| Formula | System | Theory | Minimum Ba–O_carboxyl bond distance [Å] | Ba–O(ligand carboxyl) bond length (max.) [Å] | min. Ba–water bond length [Å] | Maximum Ba–O distance to coordinated water [Å] |
|---|---|---|---|---|---|---|
| [Ba(C2HO4)(H2O)7]⁺ cation in water | tricapped trigonal prismatic, singlet, ligand bound by 2 carboxyl O, protonated at carboxyl O; ligand, in any protonation state: oxalate | B3LYP-D4/C-PCM with no outer waters | 2.778 | 2.881 | 2.816 | 2.903 |